DFT results

Q: What does rev-vdW-DF2 give for the reaction of adsorbed H2O with adsorbed O to give 2 adsorbed OH on Rh(100) (remark: the saddle is mainly another motion than the bond's breaking)?
A: The TS O···H distance (bond cleavage) is 1.03 Å, the TS H···O distance (bond formation) is 1.56 Å, the ν_imag of the transition state (magnitude, slab frozen) is 78 cm^-1, the net QTAIM charge on the adsorbate in the transition state is -0.76 e and the E_ZPE(TS) − E_ZPE(IS) is 0.02 eV.

Task: estimate the LAK on r2SCAN geometries result for an O atom (bonded to 3 In and 1 Ga; 2.54 Å from the defect) at interstitial H (charge -1; as H on metal; nearest metals In at 1.8 Å, In at 2.3 Å, Ga at 2.4 Å, Ga at 2.6 Å and Ga at 2.9 Å) in amorphous indium-gallium oxide (3:1 In:Ga) (remark: such values missed their lab check; a learned potential made the glass; it may ionize in a larger cell; usually not the lowest form at this charge).
Answer: oxygen-17 quadrupolar coupling C_Q 3.41 MHz

Task: estimate the r²SCAN result for an In atom (bonded to 5 O; 3.71 Å from the defect) at interstitial H (charge -1; as H on metal; nearest metals In at 1.9 Å, In at 1.9 Å, Ga at 2.3 Å, In at 3.2 Å and Ga at 3.3 Å) in amorphous indium-gallium oxide (2:1 In:Ga) (remark: such values missed their lab check, which had only other elements; a learned potential made the glass; usually not the lowest form at this charge).
Answer: ¹¹⁵In quadrupolar coupling constant C_Q -150 MHz and asymmetry parameter η of the electric field gradient tensor 0.36

Task: estimate the r²SCAN result for a Ga atom (bonded to 4 O at 1.83 to 1.91 Å) (the lower in coupling of 2 such) in amorphous indium gallium zinc oxide with an atomic ratio of In:Ga:Zn = 2:3:1 (quenched structure 5, no defects) (remark: such values missed their lab check; a learned potential made the glass).
Answer: C_Q(⁷¹Ga) -16.8 MHz and asymmetry parameter η of the electric field gradient tensor 0.43

Q: What does HSE06 ΔSCF give for an O atom (bonded to 1 H at 0.97 Å and 2 Hf at 2.09 to 2.22 Å; bonded to the added H; 6.0 Å into the amorphous HfO2 from the interface) at an O vacancy with added 2 H (charge +4; 5.3 Å into the amorphous HfO2 from the interface) in a stack of a-HfO2 on a-InGaZnO4 (remark: atoms' shifts narrowly missed their lab check; one small model of the interface; includes a wider rearrangement of the stack; the passivant doesn't stay bonded at the defect)?
A: The oxygen 1s binding energy minus its average over the interior of the amorphous HfO2 lacking the defect is 2.26 eV.

Q: What does HSE06-D3(BJ) on r2SCAN+rVV10 geometries give for a parallel bilayer of CdI2-type ZnBr2 on GaSe in AbbA AbC stacking (stacking sequence read from the bottom up, capital letters denote anions, lattice-matched by strain) (remark: not checked against measurements; sensitive to the layer spacing, which this method didn't relax)?
A: The relative energy (AbbA BcA stacking taken as zero) is 80.96 meV per unit cell.

Task: estimate the r2SCAN ΔSCF on r2SCAN+rVV10 geometries result for a C atom (bonded to 2 H, N and C; one of 4 alike) of intact adsorbed SiH2(NEt2)2 on pristine Ru(0001) (surface coverage 0.63 nm⁻²) (remark: not checked against measurements; at best metastable, as a reacted form is lower).
Answer: core-level C 1s binding-energy shift (relative to C bonded to 2 H, N and C in gaseous SiH2(NEt2)2, after adding the adsorbate-free surface's work function) -0.96 eV, initial-state part of the C 1s shift (relative to C bonded to 2 H, N and C in gaseous SiH2(NEt2)2, after adding the adsorbate-free surface's work function) 1.60 eV and final-state (screening) part of the C 1s shift (relative to C bonded to 2 H, N and C in gaseous SiH2(NEt2)2, after adding the adsorbate-free surface's work function) -2.56 eV

Task: estimate the HSE06 result for N substituting for O near the a-HfO2/a-InGaZn4O7 interface (1.9 Å deep in the a-InGaZn4O7 layer measured from interface 2, bonded to 1 Ga, 1 In and 2 Zn) (remark: one site in one model; a metastable level; includes a wider rearrangement of the stack; not converged with the cell's size; this method missed its lab check).
Answer: thermodynamic transition level ε(+1/0) relative to the valence band maximum of amorphous HfO2 1.05 eV, depth of the (+1/0) defect level below the conduction band edge of amorphous HfO2 4.51 eV, thermodynamic transition level ε(0/-1) relative to the valence band maximum of amorphous InGaZn4O7 1.43 eV, depth of the (0/-1) defect level below the conduction band edge of amorphous InGaZn4O7 1.04 eV, thermodynamic transition level ε(0/-1) relative to the valence band maximum of amorphous HfO2 1.45 eV and depth of the (0/-1) defect level below the conduction band edge of amorphous HfO2 4.10 eV

Q: What does r²SCAN give for the Σ9 (221)[1-10] symmetric tilt grain boundary in fluorite CoSi2 with Ti at the Si site (solute coverage of 0.79 nm⁻²) (remark: not checked against measurements)?
A: The E_seg at the most stable site vs. the same site type in bulk CoSi2 (negative if bound) is -1.27 eV.

Q: What does r2SCAN+rVV10 give for Zn-Zr co-doped h-BN-like GaN (16.7% Zn, 16.7% Zr of cation sites), constrained to be planar (epitaxially strained to the (0001) plane of the wurtzite phase at +2% biaxial strain, single Ga32Zn8Zr8N48 SQS)?
A: The ECN(Ga) is 3.3, the average bond length lav of Ga is 1.913 Å, the ECN(Zn) is 3.2, the average bond length lav of Zn is 1.977 Å, the ECN(Zr) is 4.2 and the average bond length lav of Zr is 2.076 Å.

Q: What does r²SCAN give for a Si-centred dangling bond with mixed Si₂Ge back-bonding near SiO2 on Si-strained Si0.75Ge0.25(110) (0.8 Å into the Si0.75Ge0.25 from interface 2, total charge +1, reaction: Si-H + H in a bond of the channel → bare Si + H2) (remark: one path at one site in one model; the reactants have a lower arrangement; only H's modes are counted; the same calculation in HSE06 missed its lab check)?
A: The ΔE_ZPE‡ (forward, H) is -0.084 eV, the zero-point energy of the transition state minus that of the reactant state, with deuterium is -0.059 eV, the zero-point correction to the reverse barrier with hydrogen is -0.046 eV, the ΔZPE of the reverse barrier with deuterium is -0.033 eV, the ΔE_ZPE (reaction, H) is -0.037 eV and the difference in zero-point energy between products and reactants, with deuterium is -0.026 eV.

Q: What does PBEsol give for Si replacing Ru at the coincidence interface of RuAl(110) with O-terminated α-quartz SiO2(0001) (A = 1.26 nm² per solute, coincidence lattice of 10:6 surface meshes, azimuthal rotation 0°, SiO2 strained by 1.1% and -1%) (remark: not checked against measurements; an idealized interface, with no sites tried inside the SiO2; the partner has distorted; the interface was relaxed in a higher electronic state)?
A: The solute segregation energy to the energetically preferred site from a substitutional site in bulk RuAl (negative if bound) is -2.82 eV.

Q: What does transition-state theory on rev-vdW-DF2//r2SCAN+rVV10 give for the etch step (*N)3Si(NH2) + HCl(g) → (*N)3SiCl + NH3(g) (HCl replacing NH2) on β-Si3N4(10-10) with surface group densities of 4.5 nm⁻² for NH2 and 4.5 nm⁻² for NH (cell area 1.32 nm²) (remark: r2SCAN+rVV10 missed its lab check on barriers; a higher saddle may lie on the way; a lower path may exist; the saddle covers only a later part of the step)?
A: The log base 10 of the number of barrier crossings per second per open site from the gas at 600 °C and 1 Torr is 2.1.

Q: What does r2SCAN on HSE06 geometries give for La on Zr's site next to Y on Zr's site in ZrSiO4 (I41/amd) (charge 0, spin 1, about C1 symmetry, nucleus: Y with 8 O at 2.20 to 2.62 Å, part of the defect, 6.04 Å from the atom with the most spin) (remark: the defect's images may have set the spin's place)?
A: The N↑ − N↓ in the atom's Voronoi cell is -0.002 electrons.

Q: What does r²SCAN give for a complex of Cl at the C position and B at the C position in 4H-silicon carbide (P6_3mc) (lowest-energy configuration for each charge state) (remark: not checked against measurements)?
A: The lowest diagonal component of the elastic dipole tensor in its principal axes, for charge state +2 and a Fermi level at the valence band edge (positive if it swells the crystal) is 14.5 eV, the second-largest principal value of the elastic dipole tensor Pij at q = +2 with the Fermi level at the valence band edge (positive sign for expansion) is 25.4 eV and the largest principal value of the elastic dipole tensor in charge state +2 with the Fermi level at the VBM (positive for lattice expansion) is 25.7 eV.

Q: What does LAK on r2SCAN geometries give for an H atom (neighbours Ga at 1.59 Å (which has 3 O); nearest O at 2.50 and 2.60 Å) at an O vacancy with one H 3.5 Å away (charge 0; as H on metal; the missing O was bonded to 1 In, 1 Ga and 2 Zn; the metals nearest to the vacant site are In at 1.7 Å, In at 2.2 Å, In at 2.3 Å, Zn at 2.9 Å and Ga at 3.4 Å) in amorphous indium gallium zinc oxide with an atomic ratio of In:Ga:Zn = 4:2:3 (remark: a learned potential made the glass; this form is never the stable one in HSE06)?
A: The s contribution to the local spin moment in the PAW sphere is 0.001 electrons.